DFT results

Within DFT (LDA), cubic calcium titanate is found to have a hole conductivity effective mass (directional harmonic mean) of 1.249 m_e.

Within PBE+D3, AlB3N4 (Imm2) (at 3 GPa) (remark: doubtful) is found to have a hole conductivity effective mass (directional harmonic mean) of 1.193 m_e.

Na2TeO3 (sodium tellurite) (Pma2) (uniaxial strain ε = +1.5% along [100]) was studied in DFT-PBE, where its hole conductivity effective mass (directional harmonic mean) equals 1.742 m_e.

Sc2BiF9 (Cmmm) was studied in DFT-PBE (remark: doubtful), where its hole conductivity effective mass (directional harmonic mean) equals 0.644 m_e.

Within DFT-PBEsol, AlInCu2O4 (P-3m1) ((0001) plane strained biaxially by -1.6%) (remark: doubtful) is found to have a hole conductivity effective mass (directional harmonic mean) of 3.362 m_e.

LuTaO4 (lutetium tantalate) (Cmmm) was studied in DFT-PBEsol (remark: doubtful), where its hole conductivity effective mass (directional harmonic mean) equals 3.167 m_e.

Within DFT-r2SCAN, wurtzite cadmium telluride (P63mc) is found to have a hole conductivity effective mass (directional harmonic mean) of 0.238 m_e. Experimentally, CdTe (zincblende, F-43m) has a hole mass of 0.66 m_e.

ordered Ge0.2Si0.8 (R3m) (uniaxial strain ε = -1.5% along [11-20]) was studied in DFT-PBEsol (remark: doubtful: the gap is so narrow that the bands may be inverted), where its hole conductivity effective mass (directional harmonic mean) equals 0.189 m_e.

InCu2ScO4 (P-3m1) was studied in PW91, where its hole conductivity effective mass (directional harmonic mean) equals 2.881 m_e.

Within DFT-r2SCAN, AlScGaInO6 (Cm) ((001) plane strained biaxially by +1.2%) is found to have a hole conductivity effective mass (directional harmonic mean) of 2.793 m_e.

Within DFT (LDA), NiLi2H4 (I4/mmm) (same cell size and shape as Li2PdH4) is found to have a hole conductivity effective mass (directional harmonic mean) of 2.510 m_e.

NbLaBa2O6 (C2/m) (ε_biax = +2% in the (001) plane, all other strains zero) was studied in DFT-PBEsol, where its hole conductivity effective mass (directional harmonic mean) equals 2.012 m_e, its ΔE vs. the undeformed cell equals 9.983 meV/atom and its average of the two in-plane principal stresses (tension taken as positive) equals 5.102 GPa.

Within DFT-r2SCAN, VNb2TaO10 (Pm) (uniaxially strained by +2% along [010], zero transverse strain) is found to have a hole conductivity effective mass (directional harmonic mean) of 2.584 m_e, a ΔE vs. the undeformed cell of 4.778 meV/atom and a uniaxial stress (tension positive) of 6.025 GPa.

Within DFT-PBEsol, MgCd2Zn3O6 (R3) is found to have a hole conductivity effective mass (directional harmonic mean) of 0.323 m_e.

K3NbO8 (I-42m) was studied in DFT-PBEsol, where its hole conductivity effective mass (directional harmonic mean) equals 3.478 m_e.

Within DFT-PBE, AlGa2In2P5 (R3m) (at a pressure of 1.5 GPa) is found to have a hole conductivity effective mass (directional harmonic mean) of 0.215 m_e.